Calculated properties

| Crystal | Space group | Functional | E$_f$ [eV atom⁻¹] |
|---|---|---|---|
| NaCaSb$_3$O$_9$ | R$\bar{3}$, no. 148 | r2SCAN | -1.97 |
| potassium germanium chloride | Pna2$_1$, no. 33 | r2SCAN+rVV10 | -1.52 |
| Ba$_2$MgB$_6$O$_{12}$ | R$\bar{3}$, no. 148 | r2SCAN | -2.87 |
| silver indium sulfide | Pna2$_1$, no. 33 | r2SCAN+rVV10 | -0.55 |